Calculated properties

C vacancy with added 4 H near the interface of SiO2 on the polar faces of 4H-SiC, in the 4H-SiC, 3.8 Å away from interface 1 with SiO₂, Si face (0001) | HSE06 hybrid DFT (remark: one site in one model; this method missed its lab check) | Fermi level above the 4H-SiC VBM at which charge states +2 and 0 have equal formation energy 0.59 eV